When the etch step (*Si)Ge(OH)3 + HCl(g) → *SiH + GeCl(OH)3(g) (HCl breaking the last Ge-Si back bond) on Si(111), with one H on each top Si atom (1.15 nm² cell) is calculated with HSE06-D3(BJ)//r2SCAN+rVV10 with a ωB97M-V cluster correction (remark: not checked against measurements), the binding energy of the reactant to the surface (negative if bound) is -0.37 eV, the ΣE(isolated products) − ΣE(isolated reactants) is -0.04 eV, the energy change on forming the adsorbed products from the separated reactants is -0.38 eV and the desorption energy E_des of the volatile product is 0.33 eV.
We ran RPBE//r2SCAN+rVV10 on the reaction O-AlCl2* + NH3 → O-AlCl(NH2)* + HCl (co-reactant's ligand exchange; following O-H* + AlCl3 → O-AlCl2* + HCl; the grafted Al is bonded to one O and one OH of the surface) on SiO2(101) surface (α-cristobalite) bearing 4.9 OH/nm² as single silanols (1.63 nm² simulation cell) (remark: not checked against measurements) and found that its binding energy before reaction (negative if bound) is -0.55 eV and its energy change on going from the separated reactants to the separated products is 0.68 eV.
When the ligand transfer F* + SiCl3(CH3) → Cl* + SiFCl2(CH3), which hands Cl to a top Al atom (originally bonded to 3 O and 3 F) on fluorinated alpha-Al2O3(0001), 15.3 F/nm² (in-plane supercell area: 1.37 nm2) is calculated with ωB97M-V//r2SCAN+rVV10 (remark: not checked against measurements), the initial-state adsorption energy E_ads (negative values indicate binding) is -0.36 eV and the ΔE_r between separated reactants and separated products, surface in its lowest-lying structure found is 0.57 eV.
We ran r2SCAN+rVV10 on the reaction Mg(C5H5)2(g) → MgC5H5* + C5H5* (dissociative adsorption; MgC5H5 goes to the Ga atom and C5H5 to the P atom) at two top atoms that surface each other across a trough (bare Ga and bare P) on clean GaP(110) surface (1.25 nm² simulation cell) (remark: not checked against measurements) and found that its binding energy before reaction (negative if bound) is -1.07 eV and its energy of the product relative to the separated reactants is -0.24 eV.
We ran HSE06-D3(BJ)//r2SCAN+rVV10 with a ωB97M-V cluster correction on the etch step (*Ge)2(*GeH)GeF + HCl(g) → (*Ge)2GeClF + *GeH2 (HCl breaking the Ge-Ge dimer bond) on H-terminated Ge(100)-(2×1) (one H per dimer atom) (lateral cell size: 1.28 nm²) (remark: not checked against measurements) and found that its binding energy of the reactant to the surface (negative if bound) is -0.33 eV and its E(product) − E(separated reactants) is -0.81 eV.
We ran HSE06-D3(BJ)//r2SCAN+rVV10 on the reaction H2O(g) → OH* + H* (dissociative adsorption; OH goes to the Si atom and H to the Ge atom) at the two atoms of one dimer (bare Si and bare Ge) on otherwise H-passivated Si(001)-2×1 surface (2.36 nm² simulation cell) (remark: not checked against measurements) and found that its binding energy before reaction (negative if bound) is -0.75 eV and its energy of the product relative to the separated reactants is -2.29 eV.
When the etch step (*N)2(*NH)SiF + NH3(g) → (*N)2SiF(NH2)···*NH2 (NH3 adding across the Si-N back bond (to *NH)) on β-Si3N4(0001) with 6.0 NH2 and 6.0 NH per nm² (1.50 nm² cell) is calculated with rev-vdW-DF2//r2SCAN+rVV10 (remark: not checked against measurements), the binding energy of the reactant to the surface (negative if bound) is -0.31 eV and the E(product) − E(separated reactants) is 1.30 eV.